crystal & symmetry & theory & G-modulus [GPa] & Young's modulus E [GPa] \\
\hline
InSn4Sb7 & P-3m1 & r2SCAN+rVV10 & 32 & 81 \\
ReAlSi & Fdd2 & r2SCAN & 143 & 356 \\
CuPt2VO7 & P-1 & r2SCAN+U & 73 & 192 \\
Ca4Mn4Sn3Sb & P4mm & r2SCAN & 32 & 79 \\
Sr7LaO8 & Fm-3m & r2SCAN+rVV10 & 62 & 154 \\
Li2LaScCd2Sb4 & P-3m1 & PBEsol & 26 & 67 \\
HfTiN2 & P63/mmc & r2SCAN & 188 & 456 \\
CdBi3 & Pm-3m & r2SCAN+rVV10 & 7 & 20 \\
RbSiAsTe & P6_3mc & r2SCAN & 12 & 31 \\
RbBaYWO6 & P4/nmm & r2SCAN & 83 & 208 \\
Cs2Se2S & Pmn21 & r2SCAN & 7 & 18 \\
Hf5MoN6 & C2/m & r2SCAN & 148 & 379 \\
ZnAlP2N5 & Cm & r2SCAN & 82 & 210 \\
MgFeH3 & Pm-3m & r2SCAN & 77 & 192 \\
AcBi2 & P-1 & r2SCAN+rVV10 & 21 & 55 \\
ZnPtO3 & R-3 & r2SCAN & 41 & 116 \\
ZnGaAlO4 & Imma & r2SCAN & 98 & 253 \\
Sc9Al3O2 & P-3m1 & r2SCAN & 58 & 143 \\
Ta2O3N & Pn-3m & PBEsol & 71 & 197 \\
Ni2GaAl2 & P-3m1 & r2SCAN & 93 & 230 \\
ordered In0.5Al0.5Te & R3m & r2SCAN+rVV10 & 15 & 38 \\
Si3As4 & P2_1/m & r2SCAN & 13 & 32 \\
YCrB4 & Pbam & r2SCAN+rVV10 & 215 & 478 \\
Sr2IrO4 & P-62m & r2SCAN & 58 & 153 \\